First-principles data

Ruddlesden-Popper Sr4Ti3O10 with 1 La_Sr + 1 Na_Sr in a supercell of 2 formula units, lowest arrangement found, stress-free, space group P1, the ideal Ruddlesden-Popper cell's axes a ≤ b, single domain at 0 K and fixed strain
functional: r2SCAN+rVV10 with PBEsol's Born charges and ε∞
remark: this method missed its lab check; the Ruddlesden-Popper cell can't hold tilts that may lower it; the cell is polar, so this may be a frozen ferroelectric's response; its force constants are noisier than usual
change in polarization on applying 1 MV/cm along the softer of the ±b directions: 11.31 μC/cm²
ESD at 1 MV/cm along b (softer bias polarity): 4.88 J/cm³